ωB97X-D3(BJ) predicts that gaseous WBr5 (name: tungsten pentabromide) has a shortest W-Br distance (center to ligand) of 2.353 Å, a longest W-Br distance (center to ligand) of 2.437 Å, a smallest Br-W-Br angle of 88 degrees and a largest Br-W-Br angle of 173 degrees.

r2SCAN+rVV10 gives Al/Ta co-doped tetragonal ZrO₂ (P42/nmc) with 6.25% Al and 6.25% Ta on the cation sites (cell and ions relaxed to zero stress, single Zr₂₈Al₂Ta₂O₆₄ SQS cell) (remark: not checked against measurements) a shortest edge of the pseudocubic cell of 5.055 Å, a middle edge of the pseudocubic cell of 5.063 Å and a longest edge of the pseudocubic cell of 5.239 Å.

r2SCAN+rVV10 predicts that the reaction Si-CH3 + HCl → Si-Cl + CH4 of one molecule with one Si-CH3 bond in Si₃₆N₂₂C₂₈H₅₄ model of a-SiCN:H at 39 at% H (representative scissile bond of 1.86 Å, attacked Si center bearing 2 N and 2 C, departing C bearing 3 H and 1 Si, angled 110°, 110° and 113° from that bond) (remark: the glass is a bond-switching model) has a theoretical gap of the cell at Γ (before the molecule comes) of 4.08 eV, a theoretical gap of the cell at Γ (with the molecule beside it, before it reacts) of 4.05 eV and a theoretical gap of the cell at Γ (in the product) of 4.07 eV.

r2SCAN+rVV10 gives the reaction C5H14NSi* + NH3 → SiMe3(NMe2) + NH2* at a full inhibitor layer of (dimethylamino)trimethylsilane (bound by SiMe3(NMe2) → SiC5H14N* + ½ H2; 2.0 per nm²) on clean tungsten (110) surface (A = 1.48 nm² per cell) a Bader charge of the reacting C atom at the transition state of -1.10 e and a Bader charge of the reacting H atom at the transition state of 0.27 e.

r2SCAN predicts that an O atom (bonded to 3 Ga; 1.73 Å from the defect) at interstitial H (charge -1; as a hydroxyl; nearest metals Ga at 2.6 Å, Ga at 2.6 Å, Ga at 2.7 Å, Ga at 2.8 Å and Ga at 2.8 Å) in indium gallium oxide (amorphous, 1 In per 5 Ga) (remark: such values missed their lab check; a learned potential made the glass; metals trap two of the electrons, and in HSE06 such forms are almost never as stable as charge +1; includes a lasting rearrangement of the glass) has a quadrupole coupling C_Q of ¹⁷O of 3.89 MHz and a field-gradient asymmetry η of 0.41.

r2SCAN+rVV10 gives w-Al₀.₇₅Sc₀.₂₅N:Y with Y at 8.33% of cation sites ((0001) film, εxx = εyy = 0%, single SQS cell (Al₃₂Sc₁₂Y₄N₄₈)) a volume per cation site of 23.50 Å³, a c/a ratio of 1.532, a mean internal parameter u of 0.3953 and a mean in-plane stress (positive if tensile) of 0.0 GPa.

r2SCAN with HSE06 band edges gives Moᵢ in monoclinic tetraboron carbide [Cm, No. 8] (at the chemical-potential limit giving the lowest formation energy, Δμ(Mo) = -1.03 eV (elemental reference)) (remark: a lower state may be missing; an unsure finite-size correction; not checked against measurements) a formation energy with Fermi level at valence band top (charge +3) of 5.43 eV, a formation energy with Fermi level at valence band top (charge +2) of 5.07 eV and a formation energy with Fermi level at valence band top (charge -4) of 22.05 eV.

ωB97X-D3(BJ) predicts that gaseous AgCp (name: (cyclopentadienyl)silver) has a zero-point energy of 2.234 eV.

HSE06 gives the V(Ga)-Hf(In) associate in monoclinic indium gallium zinc oxide [P2/m, No. 10] (Ga and Zn ordered in rows, charge -1, spin 1/2, on the In site with 6 O at a mean 2.19 Å, about C1 symmetry, nucleus: Zn with 4 O at 1.95 to 2.00 Å, 1.96 Å from the atom with the most spin, the lower in isotropic coupling's size of 2 such) (remark: the isotropic part lacks core polarization) an isotropic ⁶⁷Zn hyperfine coupling a of -17.8 MHz and an axial ⁶⁷Zn hyperfine coupling b (A∥ = a + 2b) of -1.86 MHz.

RPBE//rev-vdW-DF2 gives the reaction 3 Ir(EtCp)(cod)(g) + 5 SiH3N(CH3)2(g) → Ir3Si5(s) + 3 cyclo[C(CHCH3)CHCHCHCH](g) + 3 CHCCCH(g) + 17/2 C2H2(g) + 5 HCN(g) + 28 H2(g) (cod: 1,5-cyclooctadiene) (remark: this method missed its lab check, putting depositions too far uphill) an electronic reaction energy of 40.17 eV, a reaction free energy with each gas at 1 bar (200 °C) of 6.98 eV, a reaction free energy with each gas at 1 bar (300 °C) of 1.36 eV and a reaction free energy with each gas at 1 bar (400 °C) of -4.35 eV.

r2SCAN molecular dynamics gives the recoil ejection of Si(CH3)2 from the surface of amorphous SiO2 with 4.1 Si-CH3 per nm² (kick along the outward normal to the group Si(CH3)2 as a whole, which has 2 Si-O bonds to the surface and whose Si lies 2.64 Å below the highest atom, 1.45 nm² cell at 0 K, one trajectory after a recoil of 15.83 eV) (remark: a learned potential made the glass) a gain in potential energy (at 72.18 fs) of 8.78 eV, a gain in potential energy (at 89.35 fs) of 9.22 eV, a gain in potential energy (at 116.35 fs) of 10.09 eV, a gain in potential energy (at 150.71 fs) of 10.62 eV, a gain in potential energy (at 189.79 fs) of 9.89 eV and a gain in potential energy (at 233.27 fs) of 10.61 eV.

B2GP-PLYP-D3(BJ)//ωB97X-D3(BJ) predicts that gaseous Ru(allyl)(cod)⁺ (singlet, cation of: (allyl)(1,5-cyclooctadiene)ruthenium) has an electronic energy of the triplet relative to the singlet of 0.58 eV.

PBEsol (partly with r2SCAN force constants) + T-matrix predicts that Na(B) in zinc-blende boron nitride (net charge -2 e) (remark: not checked against measurements; the defect's scattering is probably a little low; a weak resonance can come from the cell's size) has a resonant phonon-scattering frequency of 7.5 THz.

ωB97M-V//ωB97X-D3(BJ) gives gaseous BF3(SMe2) (name: (dimethyl sulfide)trifluoroboron) (remark: not checked against measurements) a vertical ionization energy of 10.46 eV, an adiabatic ionization energy (the cation is in loosely held pieces) of 8.83 eV and an adiabatic electron affinity (the anion is in loosely held pieces) of 0.32 eV.

transition-state theory on r2SCAN-D4//PBE0-D3(BJ) gives the gas-phase reaction GaH2(NEtMe) → GaH3 + MeN=CHMe (remark: not checked against measurements; the saddle lies below the separated products) a log10 of the high-pressure rate constant in s⁻¹ (200 °C) of -1.6, a log10 of the high-pressure rate constant in s⁻¹ (300 °C) of 1.0 and a log10 of the high-pressure rate constant in s⁻¹ (400 °C) of 2.8.

PBEsol ΔSCF on r2SCAN+rVV10 geometries predicts that a C atom (bonded to 3 H and Al; one of 2 alike) of intact adsorbed AlMe3 on adsorbate-free Cu(111) (coverage 1.14 × 10¹⁴ cm⁻²) (remark: its lab check passed, but had no case like this) has a core-level C 1s binding energy (from the Fermi level, calibrated to one measured line) of 282.93 eV.

rev-vdW-DF2//r2SCAN+rVV10 gives the reaction [C6H17N2Si]* + TiCl4 → Cl* + [C6H17N2Si]TiCl3* at a full inhibitor layer of bis(dimethylamino)dimethylsilane (bound by SiMe2(NMe2)2 → SiC6H17N2* + ½ H2; 1.9 per nm²) on clean ruthenium (0001) surface (A = 1.57 nm² per cell) (remark: not checked against measurements; from a constrained structure, not a true saddle) a transition-state energy (relative to the separated reactants) of -0.32 eV.

ωB97M-V//PBE0-D3(BJ) gives the gas-phase reaction GaH2(OiPr) → GaH3 + Me2CO (remark: not checked against measurements) a reaction enthalpy at 298 K of 110.7 kJ/mol, a Gibbs energy of reaction at 298 K and 1 bar of 64 kJ/mol, a Gibbs energy of reaction at 500 K and 1 bar of 33 kJ/mol and a Gibbs energy of reaction at 700 K and 1 bar of 2 kJ/mol.

r2SCAN+rVV10 predicts that a freestanding (111)-oriented HfO₂ thin film 5 cation layers thick, cut from the ferroelectric orthorhombic Pca2_1 phase (c as polar axis, peroxo groups on both surfaces from 1 additional O per 45 Å² on each) (remark: not checked against measurements) has a mean bond length in cation layer 1 (counted from the polarization's positive face) of 2.137 Å, a mean bond length in cation layer 2 (counted from the polarization's positive face) of 2.121 Å, a mean bond length in cation layer 3 (counted from the polarization's positive face) of 2.122 Å, a mean bond length in cation layer 4 (counted from the polarization's positive face) of 2.120 Å and a mean bond length in cation layer 5 (counted from the polarization's positive face) of 2.123 Å.

r2SCAN predicts that an In atom (with a share of the trapped electrons; neighbours O at 2.05, 2.14, 2.18 and 2.20 Å; nearest metal In at 2.78 Å; 4.86 Å from the defect) at interstitial H (charge -1; as a hydroxyl; nearest metals Ga at 2.4 Å, In at 2.5 Å, Ga at 2.6 Å, In at 2.6 Å and In at 2.7 Å) in indium gallium oxide (amorphous, 2 In per 1 Ga) (remark: such values missed their lab check, which had only other elements; a learned potential made the glass; metals trap two of the electrons, and in HSE06 such forms are almost never as stable as charge +1) has a quadrupole coupling C_Q of ¹¹⁵In of -133 MHz and a field-gradient asymmetry η of 0.88.

transition-state theory on r2SCAN+rVV10 gives the reaction C2H5O* → C2H4 + O* + H* at a full inhibitor layer of ethanol (bound by EtOH + OH* → C2H5O* + H2O; 3.4 per nm²) on amorphous WO3 with 4.1 OH per nm² (a model of tungsten's native oxide) (1.46 nm² cell) (remark: this method missed its lab check on layers' densities and losses; a lower path may exist; may be too low, as electrons probably enter the slab's coarsely sampled conduction band; one patch of a glass that a learned potential made; with estimated vibrations) a log10 of the prefactor of the forward reaction in s⁻¹ (250 °C) of 13.3 and a log10 of the rate constant of the forward reaction in s⁻¹ (250 °C) of -2.6.

r2SCAN + dilute-defect thermodynamics with r2SCAN vibrations predicts that Moᵢ in cubic Mo₃Al [Pm-3n, No. 223] (in an interstitial hole (non-split), lowest formation energy among the sites found) (remark: not checked against measurements) has a log10 of the equilibrium concentration per lattice site at 400 °C (stoichiometric crystal) of -52.0, a log10 of the equilibrium concentration per lattice site at 400 °C (0.2 at.% excess Al) of -53.7 and a log10 of the equilibrium concentration per lattice site at 400 °C (0.2 at.% excess Mo) of -50.3.

r2SCAN-D4//ωB97X-D3(BJ) predicts that the gas-phase dissociative ionization e⁻ + P(iPr)Cl2 → P(iPr)Cl⁺ + Cl + 2 e⁻ (remark: not checked against measurements) has a thermochemical threshold energy at 0 K of 11.34 eV.

HSE06 ΔSCF on r2SCAN geometries predicts that Cd(Al) in w-aluminium nitride (charge -1, atom: Al with 4 N at 1.83 to 1.91 Å, 3.1 Å from the defect) (remark: such values missed their lab check, which had only other elements) has a core-level Al 2p binding-energy shift (relative to the perfect crystal) of -0.67 eV.

rev-vdW-DF2 gives the Si-terminated MoSi₂(10-11) slab (hexagonal bulk structure) with CHCHCHCHC adsorbed (remark: this method missed its lab check) a formation energy (against CH4(g) and H2(g)) of 4.98 eV.

r2SCAN predicts that an In atom (bonded to 6 O; 2.89 Å from the defect) at interstitial H (charge -1; as H on metal; nearest metals In at 1.8 Å, In at 2.0 Å, In at 2.9 Å, In at 3.0 Å and Ga at 3.0 Å) in amorphous InGaZnO_x (In/Ga/Zn molar ratio 4/1/1) (remark: such values missed their lab check, which had only other elements; a learned potential made the glass; usually not the lowest form at this charge) has a quadrupole coupling C_Q of ¹¹⁵In of -175 MHz and a field-gradient asymmetry η of 0.64.

ωB97M-V//ωB97X-D3(BJ) gives the gas-phase dissociative ionization e⁻ + AlMe2(NMe2) → AlMe2 + NMe2⁺ + 2 e⁻ (remark: not checked against measurements; a ground state's spin is unsure; the ion is taken intact, though it has a lower isomer) a thermochemical threshold energy at 0 K of 12.97 eV.

HSE06 gives Ir on Mo's site in free-standing monolayer 2H-MoTe2 (remark: a hybrid suits the metal reservoir poorly; not checked against measurements) a formation energy when neutral (from fcc Ir and bcc Mo) of 1.39 eV.

ωB97M-V//ωB97X-D3(BJ) gives the gas-phase dissociation NbF⁻ → Nb⁻ + F (remark: not checked against measurements; a ground state's spin is unsure; an atom's spin-orbit lowering may be too small) a dissociation energy at 0 K of 6.10 eV.

scalar-relativistic ωB97M-V gives a pair of neutral V and Kr atoms in vacuum (spin treatment: unrestricted, state: lowest found) (remark: unlike r2SCAN's) a net number of unpaired spins (2.4 Å apart) of 3, a net number of unpaired spins (2.6 Å apart) of 3, a net number of unpaired spins (2.8 Å apart) of 3 and a net number of unpaired spins (3 Å apart) of 3.

BEEF-vdW on rescaled rev-vdW-DF2 geometries gives P in place of one Si atom 5.4 Å below the Si-terminated C49-TiSi2(021) surface (axes a < c < b) (remark: the same calculation in rev-vdW-DF2 missed its lab check on pure metals; the real surface would probably be partly covered by its own adatoms) a substitution energy (P taken from gaseous PH3 minus 3/2 H2, Si returned to solid Si) of -0.41 eV.

HSE06 on r2SCAN+rVV10 geometries predicts that Sc-doped polar orthorhombic ZrO₂ (Pca2₁) with Sc on 6.25% of cation sites and charge-compensating vacancies on 1.56% of O sites ((111) film, εxx = εyy = -1%, single SQS cell (Zr₃₀Sc₂O₆₃), lowest unconstrained switching pathway found, 32 f.u. switched) (remark: not checked against measurements; its saddle is one of uniform reversal) has a switching barrier of 24.8 meV per formula unit.